Computed values

| Crystal | Symmetry | Functional | Result |
|---|---|---|---|
| ScIrCoSn | #216 | v2-sregTM | magnetization M 0.26 μ_B/atom |
| Ca<sub>2</sub>RuAg<sub>3</sub>O<sub>6</sub> | #12 | PBEsol | volume per atom 14.6 A^3/atom |
| CoCuAl<sub>4</sub>O<sub>8</sub> | #216 | PBEsol | magnetization M 0.29 μ_B/atom |
| Ti<sub>2</sub>CoPd<sub>2</sub>Si<sub>4</sub> | #164 | r2SCAN | incompressibility 157 GPa |